gas-phase reaction GeMe3(NHtBu) → GeMe3(NH2) + Me2C=CH2; PBE0-D3(BJ) (remark: not checked against measurements); one-step enthalpy of the transition state relative to the reactants at 298 K 265.7 kJ mol⁻¹; S_TS − S_reactants at 298 K and 1 bar, single step 1 J/(mol K)
hafnon (HfSiO4), substitutional Ti impurity at the Hf site (Ti_{Hf}), minimum-energy configuration at every charge state; DFT-r2SCAN (remark: not checked against measurements); relaxation volume in charge state -1 with the Fermi level at the valence band maximum -0.5 Å³; relaxation volume ΔV_rel of the -1 charge state, Fermi energy at the conduction band edge -4.5 Å³